First-principles data

Q: What does r2SCAN+rVV10 give for an O atom (bonded to C; 4.3 Å above the adsorbate-free surface's top heavy atom; one of 3 alike) of intact adsorbed W(CO)6 on adsorbate-free Si(100) with buckled Si-Si dimers in a p(2×2) arrangement (adsorption density 0.85 nm⁻²) (remark: at best metastable, as a reacted form is lower)?
A: The bond length O-C is 1.14 Å.

Q: What does r2SCAN+rVV10 give for an O atom (in CO2; bonded to C, and to 2 Zn of the surface) of reacted CO2 (turned into CHO3 (with OH from the slab, on In and Zn)) on amorphous InGaZnO4 with 6.9 OH per nm² (coverage 0.86 per nm²) (remark: one small patch, and a learned potential made the glass; the surface is metastable, as it has a lower form; other products may be lower)?
A: The bond length O-C is 1.28 Å, the shortest bond length O-Zn (to the surface) is 2.17 Å, the longest bond length O-Zn (to the surface) is 2.21 Å and the height above the adsorbate-free surface's top heavy atom is -0.4 Å.

Q: What does r2SCAN+rVV10 give for an O atom (bonded to C, and to Mg of the surface) of intact adsorbed HCOOH on MgO(100) (clean surface) (adsorption density 0.71 nm⁻²) (remark: at best metastable, as a reacted form is lower)?
A: The bond length O-C is 1.28 Å, the bond length O-Mg (to the surface) is 2.03 Å and the height above the adsorbate-free surface's top heavy atom is 2.0 Å.

Task: estimate the r2SCAN+rVV10 result for an O atom (in C5H7O2; bonded to C, and to Al of the surface; accepting an H bond from O; one of 2 alike) of reacted acetylacetone (enol) (split into C5H7O2 (on Al) and H (on O)) on clean α-Al$_{2}$O$_{3}$(0001) surface (adsorption density 0.73 nm⁻²) (remark: other products may be lower).
Answer: bond length O-C 1.28 Å, bond length O-Al (to the surface) 1.88 Å, hydrogen-bond length from H to its acceptor (accepted from O) 2.04 Å and height above the adsorbate-free surface's top heavy atom 2.0 Å

Q: What does r2SCAN+rVV10 give for an O atom (in C8H10O2Ru; bonded to C; one of 2 alike) of the adsorbed product of the step Ru(dmbd)(CO)3 → Ru(dmbd)(CO)2* + CO* (dmbd = 2,3-dimethylbutadiene) on bare Rh(111) (coverage 1.01 per nm²) (remark: the product may have lower forms)?
A: The bond length O-C is 1.18 Å and the height above the adsorbate-free surface's top heavy atom is 2.8 Å.

Task: estimate the r2SCAN+rVV10 result for an O atom (in C4H10AlO; bonded to C and Al, and to Ir of the surface) of reacted AlMe2(OiPr) (split into C4H10AlO (on Ir and O) and CH3 (on O)) on Ir(111), with a quarter layer of O in fcc hollows (2×2) (coverage 0.98 per nm²) (remark: other products may be lower).
Answer: bond length O-C 1.44 Å, bond length O-Al 1.79 Å, bond length O-Ir (to the surface) 2.15 Å and height above the adsorbate-free surface's top heavy atom 0.9 Å

Q: What does r2SCAN+rVV10 give for an O atom (bonded to C, and to Ta of the surface; accepting an H bond from O) of intact adsorbed acetylacetone (enol) on bare cubic TaN(100), distorted (coverage 0.65 per nm²) (remark: the thin slab distorts; the surface is metastable, as it has a lower form; at best metastable, as a reacted form is lower)?
A: The bond length O-C is 1.35 Å, the bond length O-Ta (to the surface) is 2.08 Å, the hydrogen-bond length from H to its acceptor (accepted from O) is 1.81 Å and the height above the adsorbate-free surface's top heavy atom is 1.4 Å.

Task: estimate the r2SCAN+rVV10 result for an O atom (bonded to C, and to 2 Ru of the surface) of intact adsorbed HCHO on clean (0001) surface of ruthenium (adsorption density 0.99 nm⁻²).
Answer: bond length O-C 1.40 Å, bond length O-Ru (to the surface) 2.12 Å and height above the adsorbate-free surface's top heavy atom 1.7 Å

Q: What does r2SCAN+rVV10 give for an O atom (in C13H17HfO; bonded to C and Hf; accepting 2 H bonds from O) of the adsorbed product of the step O-H* + Hf(MeCp)2Me(OMe) → O-Hf(MeCp)2(OMe)* + CH4 on (101)-oriented α-cristobalite SiO$_{2}$ with a single-silanol surface concentration of 4.9 × 10¹⁴ cm⁻² (adsorption density 0.61 nm⁻²) (remark: the product may have lower forms)?
A: The bond length O-C is 1.42 Å, the bond length O-Hf is 2.04 Å, the shortest hydrogen-bond length from H to its acceptor (accepted from O) is 1.88 Å and the height above the adsorbate-free surface's top heavy atom is 1.6 Å.

Q: What does r2SCAN+rVV10 give for an O atom (in C8H10O2Ru; bonded to C; one of 2 alike) of the adsorbed product of the step Ru(dmbd)(CO)3 → Ru(dmbd)(CO)2* + CO (dmbd = 2,3-dimethylbutadiene) on β-Si3N4(0001) with 6.0 NH2 and 6.0 NH per nm² (coverage 0.67 per nm²) (remark: the product may have lower forms)?
A: The bond length O-C is 1.16 Å and the height above the adsorbate-free surface's top heavy atom is 2.2 Å.

Q: What does r2SCAN+rVV10 give for an O atom (bonded to C, and to Ti of the surface) of intact adsorbed EtCOOH on bare TiN(100) (coverage 0.86 per nm²) (remark: at best metastable, as a reacted form is lower)?
A: The bond length O-C is 1.23 Å, the bond length O-Ti (to the surface) is 2.17 Å and the height above the adsorbate-free surface's top heavy atom is 2.1 Å.

Q: What does r2SCAN+rVV10 give for an O atom (in C2H5O3Zn; bonded to C and O) of the adsorbed product of the step O-ZnEt* + O3 → O-Zn(OOOEt)* (earlier: ZnEt2 binds at O-H and loses Et as C2H6) on (0001)-oriented wurtzite-phase ZnO, surface-hydroxylated to 5.6 bridging OH groups/nm² (adsorption density 0.92 nm⁻²) (remark: the slab has an unscreened polarization field; the product may have lower forms)?
A: The bond length O-C is 1.43 Å, the bond length O-O is 1.47 Å and the height above the adsorbate-free surface's top heavy atom is 2.5 Å.

Q: What does r2SCAN+rVV10 give for an O atom (in C2H5O; bonded to C, and to W of the surface) of reacted Si(OEt)4 (split into C6H15O3Si (on W) and C2H5O (on W)) on bare W(110) (coverage 0.88 per nm²) (remark: other products may be lower)?
A: The bond length O-C is 1.41 Å, the bond length O-W (to the surface) is 1.87 Å and the height above the adsorbate-free surface's top heavy atom is 2.2 Å.

Q: What does r2SCAN+rVV10 give for an O atom (in CHO2; bonded to C, and to Hf of the surface; one of 2 alike) of reacted HCOOH (split into CHO2 (on Hf) and H (on O)) on pristine ($\bar{1}$11) facet of m-HfO$_{2}$ (adsorption density 0.76 nm⁻²) (remark: other products may be lower)?
A: The bond length O-C is 1.26 Å, the bond length O-Hf (to the surface) is 2.17 Å and the height above the adsorbate-free surface's top heavy atom is 0.8 Å.

Q: What does r2SCAN+rVV10 give for an O atom (in C5MoO5; bonded to C; one of 5 alike) of reacted Mo(CO)6 (split into C5MoO5 (on Ni and Si) and CO (on Ni)) on bare NiSi(010), in the setting Pnma, whose b is the shortest axis (coverage 0.89 per nm²) (remark: the thin slab distorts; the surface is metastable, as it has a lower form; other products may be lower)?
A: The bond length O-C is 1.14 Å and the height above the adsorbate-free surface's top heavy atom is 5.6 Å.

Q: What does r2SCAN+rVV10 give for an O atom (bonded to C and Hf, and to 2 Mo of the surface) of intact adsorbed Hf(OMe)4 on 0.5 ML O(3-fold hollow)/Mo(110)-(2×1) (adsorption density 0.89 nm⁻²)?
A: The bond length O-C is 1.45 Å, the bond length O-Hf is 2.21 Å, the shortest bond length O-Mo (to the surface) is 2.36 Å, the longest bond length O-Mo (to the surface) is 2.52 Å and the height above the adsorbate-free surface's top heavy atom is 1.0 Å.

Task: estimate the r2SCAN+rVV10 result for an O atom (in C5H7O2; bonded to C, and to Ga of the surface; one of 2 alike) of reacted acetylacetone (enol) (split into C5H7O2 (on Ga) and H (on O)) on clean β-Ga$_{2}$O$_{3}$(010) surface (adsorption density 0.73 nm⁻²) (remark: the surface is metastable, as it has a lower form; other products may be lower).
Answer: bond length O-C 1.28 Å, bond length O-Ga (to the surface) 1.91 Å and height above the adsorbate-free surface's top heavy atom 1.8 Å

Q: What does r2SCAN+rVV10 give for an O atom (in C3H5O2; bonded to C, and to Zr of the surface) of reacted EtCOOH (split into C3H5O2 (on Zr) and H (on O)) on hydroxylated monoclinic ZrO2(-111), with 4.5 bridging OH per nm² (coverage 0.75 per nm²) (remark: other products may be lower)?
A: The bond length O-C is 1.29 Å, the bond length O-Zr (to the surface) is 2.18 Å and the height above the adsorbate-free surface's top heavy atom is 0.9 Å.

Task: estimate the r2SCAN+rVV10 result for an O atom (bonded to C, and to Al of the surface) of intact adsorbed COS on NiAl(110) (clean surface) (adsorption density 1.08 nm⁻²) (remark: at best metastable, as a reacted form is lower).
Answer: bond length O-C 1.30 Å, bond length O-Al (to the surface) 1.86 Å and height above the adsorbate-free surface's top heavy atom 1.9 Å

Q: What does r2SCAN+rVV10 give for an O atom (bonded to C and Hf; one of 4 alike) of gaseous tetrakis(tert-butoxo)hafnium (Hf(OtBu)4) (gas phase, single molecule)?
A: The bond length O-C is 1.41 Å and the bond length O-Hf is 1.92 Å.

Q: What does r2SCAN+rVV10 give for an O atom (in CO; bonded to C) of reacted Co(CO)3(NO) (split into C2CoNO3 (on Al and Ru) and CO (on Ru)) on RuAl(110) (clean surface) (adsorption density 1.00 nm⁻²) (remark: other products may be lower)?
A: The bond length O-C is 1.15 Å and the height above the adsorbate-free surface's top heavy atom is 3.1 Å.

Q: What does r2SCAN+rVV10 give for an O atom (in C2H4O; bonded to C, and to Si of the surface) of reacted MeCHO (turned into C2H6NO (with NH2 from the slab, on Si)) on amorphous Si2N2O with 1.7 NH2, 3.4 OH and 3.4 NH per nm² (coverage 0.85 per nm²) (remark: one small patch, and a learned potential made the glass; the surface is metastable, as it has a lower form; other products may be lower)?
A: The bond length O-C is 1.42 Å, the bond length O-Si (to the surface) is 1.62 Å and the height above the adsorbate-free surface's top heavy atom is -0.5 Å.

Q: What does r2SCAN+rVV10 give for an O atom (bonded to 2 C) of gaseous tetrahydrofuran (THF) (gas phase, single molecule)?
A: The bond length O-C is 1.43 Å.